{"compound": "amorphous Ga-Zn oxide (Ga:Zn = 1:5)", "system": "O atom (bonded to 1 Ga and 2 Zn; 2.75 Å from the defect) at an O vacancy holding two H (charge 0; as two H on metals; the missing O was bonded to 1 Ga and 3 Zn; nearest metals Ga at 1.6 Å, Zn at 2.1 Å, Zn at 2.2 Å, Zn at 3.0 Å and Zn at 3.5 Å)", "method": "LAK on r2SCAN geometries", "remark": "such values missed their lab check; a learned potential made the glass; includes a lasting rearrangement of the glass; the sign means little, as η is near 1", "C_Q (e²qQ/h) of ¹⁷O [MHz]": 4.36}
{"compound": "rhombohedral BaTiO3", "system": "gold substituting for titanium (Au(Ti))", "method": "DFT-r2SCAN", "remark": "the spin is unsure", "number of unpaired spins in charge state +1": 0.0, "number of unpaired spins in charge state 0": 1, "number of unpaired spins in charge state -2": 1, "number of unpaired spins in charge state -3": 0.0, "μ_Au in the PAW sphere at defect charge state q = 0 [μB]": 0.40, "μ_Au in the PAW sphere at defect charge state q = -2 [μB]": 0.52}
{"compound": "Ti substituting for Al at the coincidence interface of NiAl(110) with bcc Ta(110)", "system": "one solute atom per 0.70 nm², matched at 2:3 surface cells, rotated by 0°, Ta strained by 0.1% and 0.1%", "method": "DFT-PBEsol", "remark": "not checked against measurements; an idealized interface, with no sites tried inside the Ta", "min E_seg vs. substitutional solute in bulk NiAl (E_seg < 0: segregation favored) [eV]": -0.10}
{"compound": "H loss from SiH4* to give SiH3* and H* on the Si-terminated (10-12) facet of TaSi2 already carrying 7.9 Br adatoms per nm²", "system": "simulation cell of 1.53 nm² in the surface plane", "method": "r2SCAN+rVV10//rev-vdW-DF2", "remark": "the same calculation in rev-vdW-DF2 missed its lab check on clean surfaces' barriers; the surface itself rearranges; it may split as it lands; the layer has a lower arrangement that the search missed; the layer rearranges into a higher form than its reference, and a lower one may exist; may include a further rebuilding of the surface; getting through the layer probably has a higher barrier", "E_TS − E_IS, with the adsorbed reactant as initial state [eV]": 1.23}
{"compound": "monoclinic HfO2", "system": "niobium-nitrogen pair (Nb(Hf)–N(O)), charge -1, spin 1/2, on the O site with 4 Hf at a mean 2.20 Å, about C1 symmetry, nucleus: O with 3 Hf at 2.13 to 2.25 Å and 1 Nb at 2.17 Å, 2.17 Å from the atom with the most spin", "method": "PBEsol on HSE06 geometries", "remark": "the sign means little, as η is near 1", "¹⁷O quadrupole coupling constant [MHz]": -1.23}
{"compound": "gaseous TaF4(NH2)", "system": "name: amidotetrafluorotantalum", "method": "binary-encounter-Bethe (BEB) theory on G0W0 levels//ωB97X-D3(BJ)", "remark": "not checked against measurements", "Maxwellian electron-impact ionization rate coefficient at T_e = 2 eV [m³/s]": 6e-17, "Maxwellian electron-impact ionization rate coefficient at T_e = 3 eV [m³/s]": 7.7e-16, "Maxwellian electron-impact ionization rate coefficient at T_e = 5 eV [m³/s]": 7.3e-15, "Maxwellian electron-impact ionization rate coefficient at T_e = 10 eV [m³/s]": 5.2e-14}
{"compound": "amorphous indium-zinc oxide (1:3 In:Zn)", "system": "Zn atom (bonded to 4 O; 3.39 Å from the defect) at an O vacancy holding one H (charge -1; as H on metal; the missing O was bonded to 2 In and 2 Zn; nearest metals Zn at 1.9 Å, In at 1.9 Å, Zn at 2.1 Å, In at 2.4 Å and Zn at 2.7 Å)", "method": "HSE06 on r2SCAN geometries", "remark": "such values missed their lab check; a learned potential made the glass; it may ionize in a larger cell; metals trap two of the electrons, and in HSE06 such forms are almost never as stable as charge +1", "⁶⁷Zn NQCC (C_Q) [MHz]": 20.8}
{"compound": "atomic O adsorbed on Mo(321) precovered with 7.8 O per nm²", "system": "1.67 nm² cell", "method": "rev-vdW-DF2", "remark": "this method missed its lab check on clean surfaces; the layer rearranges into a higher form than its reference, and a lower one may exist", "reaction energy of formation from gaseous H2O and gaseous H2 [eV]": -1.47}
{"compound": "amorphous In-Ga-Zn oxide (In:Ga:Zn = 2:1:3)", "system": "O atom (bonded to 1 In, 1 Ga and 1 Zn; 1.89 Å from the defect) at interstitial H (charge +1; as a hydroxyl; nearest metals Zn at 2.4 Å, Zn at 2.5 Å, Zn at 2.6 Å, Ga at 2.9 Å and Zn at 3.2 Å)", "method": "DFT-r2SCAN", "remark": "not checked against measurements; a learned potential made the glass; includes a lasting rearrangement of the glass; without the cell's charged background, about 0.2 eV higher per unit of positive charge; with the core hole its sign may differ", "initial-state O 1s core-level shift (CLS) from the mean O binding energy in the defect-free film [eV]": 0.26, "O 1s BE shift (initial state only, same atom, defective minus pristine) [eV]": 0.21}
{"compound": "α-cristobalite SiO2(101) with 4.9 NH2 per nm²", "system": "etch step (*O)3Si(NH2) + HF(g) + HF(g) → (*O)3SiF + HF(g) + NH3(g) (HF replacing NH2, with a second HF as the proton's relay), 1.63 nm² cell", "method": "transition-state theory on HSE06-D3(BJ)//r2SCAN+rVV10 with a CCSD(T) cluster correction", "remark": "r2SCAN+rVV10 missed its lab check on barriers; the products lie above the transition state; the surface is metastable, as it has a lower form", "log base 10 of the per-second reaction rate constant of the adsorbed species at 25 °C": 1.8, "log base 10 of the per-second reaction rate constant of the adsorbed species at 250 °C": 6.7, "log base 10 of the per-second reaction rate constant of the adsorbed species at 600 °C": 9.4}
{"compound": "amorphous In-Zn oxide (In:Zn = 1:1)", "system": "metal with a share of the trapped electrons at an O vacancy (charge 0)", "method": "HSE06 ΔSCF on r2SCAN geometries", "remark": "not checked against measurements; a learned potential made the glass; some sites may ionize in a larger cell; some sites aren't minima in HSE06; some sites include a lasting rearrangement of the glass", "ΔE_B(In 3d) relative to the In average in the defect-free film (mean of the 6 sites coordinated to 5 O) [eV]": -0.35}
{"compound": "Si(OEt)4 adsorbed on hydroxylated wurtzite ZnO(0001), with 5.6 bridging OH per nm²", "system": "adsorbed as the whole molecule, 0.92 per square nanometre", "method": "r2SCAN+rVV10", "remark": "the slab has an unscreened polarization field; a bond of the surface opens", "minimum O-Zn distance between adsorbate O and surface Zn [Å]": 1.99, "minimum Si-O distance between adsorbate Si and surface O [Å]": 1.64, "shortest O-H···O hydrogen bond length, from surface H to acceptor O [Å]": 1.89, "largest change in d(Si–O) from the free to the adsorbed molecule [Å]": 0.246, "largest change in d(C–O) from the free to the adsorbed molecule [Å]": -0.019, "largest change in d(C–H) from the free to the adsorbed molecule [Å]": 0.012}
{"compound": "metathesis reaction WBr5 + SiH(CH3)3 → WHBr4 + SiBr(CH3)3 in the gas phase", "method": "r2SCAN-D4//ωB97X-D3(BJ)", "remark": "not checked against measurements; strong spin-orbit coupling is left out", "enthalpy barrier at 298 K with respect to the free reactants on the doublet potential energy surface [kJ mol⁻¹]": 24.6}
{"compound": "hexagonal GaN", "system": "interstitial ruthenium (Ru(i)), charge +1, spin 1/2, about Cs symmetry, nucleus: Ga with 4 N at 1.90 to 1.94 Å, 4.2 Å from the atom with the most spin", "method": "DFT-HSE06", "remark": "this charge is never the stable one", "C_Q(⁶⁹Ga) [MHz]": 1.53, "quadrupolar asymmetry parameter η_Q": 0.84, "atomic spin population (Voronoi partitioning) [electrons]": 0.024, "integrated s spin density inside the atomic PAW sphere [electrons]": 0.011, "integrated p spin density inside the atomic PAW sphere [electrons]": 0.016, "d contribution to the site's PAW-sphere spin magnetisation [electrons]": 0.001}
{"compound": "amorphous gallium-zinc oxide (1:1 Ga:Zn)", "system": "O atom (bonded to 1 Ga and 2 Zn; 3.28 Å from the defect) at an O vacancy holding two H (charge +2; as one H on metal and a hydroxyl; the missing O was bonded to 2 Ga and 1 Zn; nearest metals Zn at 1.7 Å, Ga at 1.8 Å, Ga at 3.0 Å, Ga at 3.1 Å and Ga at 3.6 Å)", "method": "DFT-r2SCAN", "remark": "not checked against measurements; a learned potential made the glass; includes a lasting rearrangement of the glass; without the cell's charged background, about 0.2 eV higher per unit of positive charge; with the core hole its sign may differ", "initial-state O 1s core-level shift (CLS) from the mean O binding energy in the defect-free film [eV]": -0.81, "O 1s BE shift (initial state only, same atom, defective minus pristine) [eV]": -0.07}
{"compound": "Si2H6 on the Rh(111) surface at a hexafluoroacetylacetonate precoverage of 1.3 nm⁻²", "system": "1.57 nm² cell, hfac: hexafluoroacetylacetonate", "method": "RPBE//rev-vdW-DF2", "remark": "the same calculation in rev-vdW-DF2 missed its lab check on clean surfaces; it may split as it lands", "adsorption energy, with more negative values meaning stronger binding [eV]": 0.12}
{"compound": "nitrogen dangling bond with three Ga neighbours plus an added F atom, near the interface of an Al2SiO5 on GaN(0001) stack", "system": "1.2 Å from the Al2SiO5/N-face GaN(000-1) interface (interface 2), on the GaN side", "method": "DFT-HSE06", "remark": "one site in one model; the passivant doesn't stay bonded at the defect; the defect moves or rebonds away from this site; its depth differs with its charge; this method missed its lab check", "isotropic N-14 hyperfine coupling constant of the atom with the largest spin density, charge state -1 [MHz]": 37.3}
{"compound": "O vacancy with added F near the amorphous ZrO2/amorphous Al2O3 interface", "system": "5.2 Å into the a-Al2O3 from interface 1", "method": "HISS", "remark": "one site in one model; a nearby site is lower; a lower state of another sort isn't counted; involves a charge at which the stack's own anions bond to each other; the same calculation in HSE06 missed its lab check", "ε(+3/+1) − E_VBM, a-ZrO2 [eV]": 1.32}
{"compound": "α-Al2O3", "space_group": "R-3c", "system": "calcium substituting for aluminum (Ca(Al)), charge 0, spin 1/2, about C1 symmetry, nucleus: Ca with 6 O at 2.08 to 2.31 Å, part of the defect, 2.15 Å from the atom with the most spin", "method": "DFT-HSE06", "remark": "the isotropic part lacks core polarization", "A_iso(⁴³Ca) [MHz]": -11.6, "anisotropic ⁴³Ca hyperfine constant b (A∥ = a + 2b) [MHz]": -3.82}
{"compound": "Zr in place of one N atom in the top plane of the N-terminated ε-TaN(10-11) surface", "system": "Zr relaxes off the site", "method": "RPBE on rescaled rev-vdW-DF2 geometries", "remark": "the same calculation in rev-vdW-DF2 missed its lab check on pure metals", "replacement energy of N by Zr, with solid Zr as the Zr source and gaseous NH3 minus 3/2 H2 as the N reservoir [eV]": 2.25}
{"compound": "the aqueous cleavage of the Ga-O bond of Ga(OH)2(H2O)-OZn(OH)(H2O)2 (a cluster model of an oxide of In, Ga, Zn or Sn, such as IGZO or ITO) by oxalic acid", "system": "3 further explicit waters, etchant at 1 mol/L, a path on which the metal first binds the new group", "method": "PBE0-D3(BJ)/SMD//B3LYP-D4", "remark": "this method missed its lab check; no saddle was found, so a constrained structure stands in for it; in ωB97M-V/SMD it lies below a neighboring minimum, so is no barrier from that side; includes the metal's uptake of water; the metal may hold too few waters; forms with a further bridge, which can be much lower, were left out", "Gibbs energy at 25 °C of the second transition state, where the gallium–oxygen bond forms, referenced to infinitely separated reactants [kJ mol⁻¹]": -55.0}
{"compound": "solid Zr(C6H10NO)2(NEt2)2 (C6H10NO has SMILES CN=C(C)C=C(C)[O-])", "system": "molecular crystal, space group C2/c, 2 formula units per primitive cell", "method": "r2SCAN-D4//rev-vdW-DF2", "remark": "the same calculation in rev-vdW-DF2 missed its lab check on differences between like compounds; melting and decomposition are ignored; this method overstates metal-organics' vapor pressures, on average over tenfold", "base-10 logarithm of the vapor pressure in Pa at 25 °C": -1.6, "base-10 logarithm of the vapor pressure in Pa at 100 °C": 2.5, "base-10 logarithm of the vapor pressure in Pa at 150 °C": 4.4, "base-10 logarithm of the vapor pressure in Pa at 200 °C": 5.9, "sublimation point at 1 Torr [K]": 365}
{"compound": "bixbyite In2O3", "system": "selenium substituting for oxygen (Se(O)), total magnetization (μB): 1 for q = +3, 0 for q = +2, metastable minimum for q = +2", "method": "HISS", "remark": "it has rearranged away from the named sites; one charge is never the lowest (negative U)", "configuration coordinate displacement ΔQ for the +3/+2 transition [amu^½ Å]": 5.52, "max. atomic displacement, +3/+2 [Å]": 0.38}
{"compound": "a-Al2O3/(-201) β-Ga2O3 heterostructure", "system": "O atom (bonded to 3 Al at 1.80 to 1.90 Å; 2.9 Å from the defect's centre; 4.5 Å into the amorphous Al2O3 from the interface) at an O vacancy (charge 0; 1.9 Å into the amorphous Al2O3 from the interface) in a stack", "method": "HSE06 ΔSCF", "remark": "atoms' shifts narrowly missed their lab check; one small model of the interface; the glass has partly ordered", "XPS binding-energy shift of O 1s from the same atom's defect-free value [eV]": -0.26}
{"compound": "transition state for the gas-phase ligand-exchange reaction ReCl5 + Al(CH3)3 → Re(CH3)Cl4 + Al(CH3)2Cl", "system": "triplet PES, step 2/2", "method": "ωB97X-D3(BJ)", "absolute value of the imaginary frequency [cm⁻¹]": 44, "Hirshfeld partial charge summed over the first reactant's atoms [e]": -0.04, "integrated spin density on the atoms of reactant 1": 1.94}
{"compound": "CH4 adsorbed on Si-terminated tetragonal MoSi2(112) precovered with 6.5 CH3 per nm²", "system": "1.24 nm² cell", "method": "rev-vdW-DF2", "remark": "the surface itself rearranges; the layer has a lower arrangement that the search missed; may include a further rebuilding of the surface", "Bader charge on the adsorbate (net) [e]": -0.01, "work-function difference between the surface with and without the adsorbate [eV]": -0.04, "ω_max of the adsorbate (harmonic) [cm⁻¹]": 3055}
{"compound": "inward diffusion of H on ferromagnetic Ni (111)", "system": "surface → subsurface (0–2.15 Å) step for the most weakly bound of 10.5 H nm⁻² (5/cell), between the most stable sites of each, other adatoms on the surface, no tunneling", "method": "BEEF-vdW + harmonic transition-state theory on rescaled rev-vdW-DF2 geometries and vibrations", "remark": "not checked against measurements", "log₁₀(k/s⁻¹) at 200 °C": 4.4, "log₁₀(k/s⁻¹) at 300 °C": 5.9, "log₁₀(k/s⁻¹) at 400 °C": 7.0}
{"compound": "polar orthorhombic (Pca21) ZrO2 with Y on 6.25% of the cation sites and Cl on 3.12% of the anion sites", "system": "cell and ions relaxed to zero stress, single Zr30Y2O62Cl2 SQS cell, single-domain state, 1 along the long axis, 3 along P measured from the fluorite phase", "method": "DFT-PBEsol", "remark": "not checked against measurements", "piezoelectric tensor component d33 [pm/V]": -3.9, "piezoelectric tensor component d31 [pm/V]": -2.1, "piezoelectric tensor component d32 [pm/V]": -3.7, "piezoelectric tensor component d15 [pm/V]": -3.2, "piezoelectric tensor component d24 [pm/V]": 9.4, "effective thin-film piezoelectric constant d33,f, clamped in plane, along c [pm/V]": -5.77}
{"compound": "Hf0.25Zr0.75O2 (Pca2₁) doped with Si at 3.12% of the cation sublattice", "system": "cell and ions relaxed to zero stress, single Zr24Hf7SiO64 SQS cell, single-domain state, 1 along the long axis, 3 along P measured from the fluorite phase", "method": "DFT-PBEsol", "remark": "not checked against measurements", "piezoelectric tensor component d33 [pm/V]": -2.4, "piezoelectric tensor component d31 [pm/V]": -3.9, "piezoelectric tensor component d32 [pm/V]": -2.5, "piezoelectric tensor component d15 [pm/V]": -5.1, "piezoelectric tensor component d24 [pm/V]": 13.2, "effective thin-film piezoelectric constant d33,f, clamped in plane, along c [pm/V]": -4.37}
{"compound": "ordered Hf0.5Zr0.5O2", "space_group": "Pc", "system": "hydrogen-strontium pair (H(i)–Sr(Hf)), polar orthorhombic phase, Hf and Zr in alternate (001) planes, charge 0, spin 1/2, about C1 symmetry, nucleus: Sr with 8 O at 2.30 to 3.03 Å and 1 H at 2.81 Å, part of the defect, 2.32 Å from the atom with the most spin", "method": "DFT-HSE06", "remark": "this charge is never the stable one; the isotropic part lacks core polarization", "isotropic hyperfine interaction constant A_iso for ⁸⁷Sr [MHz]": -20.1, "axial hyperfine constant b(⁸⁷Sr) (with A∥ = a + 2b) [MHz]": -7.15}
{"compound": "amorphous 1:1:2 indium-gallium-zinc oxide", "system": "O atom (bonded to 2 In, 1 Ga and 1 Zn; to 1 In, 1 Ga and 1 Zn without the defect; 2.98 Å from the defect) at an O vacancy holding one H (charge -1; as H on metal; the missing O was bonded to 1 In, 1 Ga and 2 Zn; nearest metals In at 1.6 Å, Ga at 1.6 Å, Zn at 2.5 Å, Ga at 2.9 Å and Zn at 2.9 Å)", "method": "DFT-r2SCAN", "remark": "such values missed their lab check; a learned potential made the glass; metals trap two of the electrons, and in HSE06 such forms are almost never as stable as charge +1", "C_Q (e²qQ/h) of ¹⁷O [MHz]": 1.64, "η_Q": 0.66}
{"compound": "Pca2₁ Hf0.5Zr0.5O2 with 18.8% Ho on cation sites, compensated by vacancies on 4.69% of O sites", "system": "cell and ions relaxed to zero stress, single Hf13Zr13Ho6O61 SQS cell, single-domain state, 1 along the long axis, 3 along P measured from the fluorite phase", "method": "DFT (LDA)", "remark": "not checked against measurements; the polar phase is strongly distorted; a more distorted form of the stress-free polar phase is lower", "piezoelectric coefficient e31 [C/m²]": 3.72, "piezoelectric coefficient e32 [C/m²]": 0.66, "piezoelectric coefficient e15 [C/m²]": 0.49, "piezoelectric coefficient e24 [C/m²]": 0.85}